Calculated properties

PBE gives antifluorite Rb₂Te (Fm-3m) a crystal density of 3.11 g/cm^3, a decomposition energy ΔE_d (compound minus competing phases) of -163 meV atom⁻¹ and a cohesive energy of 2.33 eV per atom. Experimentally, Rb2Te (phase not stated) has a density of 3.62 g/cm³ (pycnometric).

PBE gives MgHg₂ (Pnma) a crystal density of 10.28 g/cm^3, a decomposition energy ΔE_d (compound minus competing phases) of 13 meV atom⁻¹, a cohesive energy of 0.75 eV per atom and an electronic DOS g(E_F) of 0.37 per eV per atom.

HSE06 gives Rb₂TlLuF₆ (P1) a theoretical band gap of 6.54 eV.

r²SCAN predicts that BaMgAsH (P4/nmm) has a volume of 23.2 Å³ per atom.

r²SCAN gives Rh₂CuSi (P4/mmm) a crystal density of 9.80 g/cm^3, a decomposition energy ΔE_d (compound minus competing phases) of 43 meV atom⁻¹, a cohesive energy of 5.39 eV per atom and an electronic DOS g(E_F) of 0.37 per eV per atom.

r²SCAN+rVV10 predicts that MoBr3 (P-62m) has a max. atomic moment of 1.88 Bohr magnetons, a J_s of 0.00 T and an energy advantage of parallel spin alignment over the best alternative arrangement of -529.5 meV per magnetic atom.

r²SCAN predicts that TlIF₄ (I4/mcm) has a net spin moment of 0.00 μB per atom.

vdW-DF-cx predicts that TlSbO2 (C2/c) has a theoretical band gap of 1.12 eV.